Computed values

## Cu(111) (clean surface), full inhibitor layer of imidazole (bound by imidazole → C3H3N2* + ½ H2), surface cell area 1.48 nm², 6.1 molecules nm⁻²
rev-vdW-DF2//r²SCAN+rVV10 results
remark: r2SCAN+rVV10 missed its lab check on layers' densities and losses
mean reaction energy per molecule: -0.34 eV
reaction energy of putting back the most weakly held molecule: -0.05 eV

## InGaZnO4 [P2/m], Hg on Ga's site, with its cations ordered, net spin 0 μB at charge +1 and 1 μB at charge 0
HISS results
ΔQ (+1/0): 1.79 amu^½ Å
maximum atomic displacement between charge states +1 and 0: 0.15 Å

## HgY [No. 221], structure optimized with r2SCAN
LAK results
ballistic conductance per unit area across the (001) plane: 0.534 ×10¹⁵ S/m²
ballistic conductance per unit area across the (110) plane: 0.612 ×10¹⁵ S/m²
ballistic conductance per unit area across the (111) plane: 0.637 ×10¹⁵ S/m²

## 5L WS₂ (AbA CaC AcA CbC BcB), atomic planes listed from the bottom, A/B/C for anions and a/b/c for cations
r²SCAN+rVV10 results
remark: not checked against measurements
energy of the conduction band bottom at 0.53 of the Γ-to-K line with the top-side vacuum level set to zero: -4.120 eV
layer 1 contribution to the CBM (layers counted from the bottom): 8 %
layer 2 contribution to the CBM (layers counted from the bottom): 32 %
layer 3 contribution to the CBM (layers counted from the bottom): 38 %
layer 4 contribution to the CBM (layers counted from the bottom): 17 %
layer 5 contribution to the CBM (layers counted from the bottom): 6 %

## Si dangling bond (three C back bonds) near the interface of SiO₂ with the polar faces of 4H-SiC, 0.8 Å into the 4H-SiC from interface 1, the Si face, (0001), of 4H-SiC against SiO2, total charge 0, reaction: Si-Cl + H2O → Si-OH + HCl
HSE06 + transition-state theory with a kT/h prefactor results
remark: one path at one site in one model; an end point may not be fully relaxed; not checked against measurements
log10 kf (kf in s⁻¹, ZPE-corrected) at 125 °C: -8.4
log10 kf (kf in s⁻¹, ZPE-corrected) at 400 °C: 0.5
decadic logarithm of the ZPVE-corrected rate constant of the reverse reaction in s⁻¹ at 125 °C: -12.7
decadic logarithm of the ZPVE-corrected rate constant of the reverse reaction in s⁻¹ at 400 °C: -2.0

## a-InGaZnO (In:Ga:Zn = 3:1:1), Ga atom (with a share of the trapped electrons; neighbours O at 1.78, 1.92 and 2.02 Å; nearest metal Ga at 2.34 Å; 3.4 Å from the defect) at interstitial H (charge -1; as a hydroxyl; nearest metals Ga at 2.5 Å, In at 2.7 Å, In at 3.0 Å, In at 3.0 Å and In at 3.3 Å)
r2SCAN results
remark: a learned potential made the glass; it may ionize in a larger cell; metals trap two of the electrons, and in HSE06 such forms are almost never as stable as charge +1; includes a lasting rearrangement of the glass
change in s-orbital occupation in the atomic sphere relative to the same atom in the defect-free structure: 0.16

## NH₂/NH-terminated β-Si₃N₄(0001) with 6.0 NH₂ nm⁻² and 6.0 NH nm⁻², O atom (in C5H7O2, which has no bond to the surface; bonded to C; accepting 3 H bonds from N; one of 2 alike) of reacted acetylacetone (enol) (split into C5H7O2 (with no bond to the surface) and H (on N)), coverage = 0.67/nm2
HSE06 ΔSCF on r²SCAN+rVV10 geometries results
remark: its lab check passed, but had no case like this; other products may be lower
O 1s core ionization energy (relative to the vacuum level of the surface with no adsorbate, calibrated using one experimental peak): 534.50 eV

## gaseous SbF, name: antimony monofluoride
ωB97X-D3(BJ) results
E_ZPE: 0.038 eV
harmonic frequency: 618 cm-1

## NbSi₂ [No. 181], (101̄2) surface plane, outer planes as cut: Si/NbSi/Nb/NbSi at depths of 0.0/0.4/0.8/1.3 Å
RPBE//rev-vdW-DF2 results
remark: not checked against measurements
surface energy σ (at mid-range chemical potentials): 2.31 J/m^2

## CTi [No. 225], vacancy-assisted copper migration, substituting for C, as a complex with a vacant C site
PBEsol on r²SCAN geometries results
remark: not checked against measurements
solute–vacancy binding energy (positive = attractive): 0.09 eV

## magnesium on hafnium's site in a stack of monoclinic HfO₂(010) sandwiched between TiN(001) electrodes with 3.7 more oxygen atoms per nm², in monoclinic HfO₂, 3.2 Å from the outermost electrode layer at interface 1, site with 6 O nearest neighbours, areal density 9.4×10¹³ cm⁻²
LAK results
remark: one site in one model; only its sign was checked against measurements
ΔΦB,n (> 0 when the effective work function increases): 0.22 eV

## amorphous Al2O3 with 7.2 OH per nm², reaction O-[C4H12NSi]* + Hf(NMe2)4 → O-Hf(NMe2)3* + [C4H12NSi]NMe2 (Hf(NMe2)4 = tetrakis(dimethylamido)hafnium) at a full inhibitor layer of bis(dimethylamino)dimethylsilane (bound by SiMe2(NMe2)2 + H* → SiC4H12N* + C2H7N; 1.8 per nm²), 1.11 nm² cell, gas at 10 Pa
transition-state theory on HSE06-D3(BJ)//r²SCAN+rVV10 results
remark: not checked against measurements; from a constrained structure, not a true saddle; one patch of a glass that a learned potential made; the slab has a lower form; with estimated vibrations
log₁₀ of the net reaction rate per surface site (s⁻¹) at 150 °C, side reactions ignored: -26.9
log₁₀ of the net reaction rate per surface site (s⁻¹) at 250 °C, side reactions ignored: -23.1
log₁₀ of the net reaction rate per surface site (s⁻¹) at 350 °C, side reactions ignored: -20.5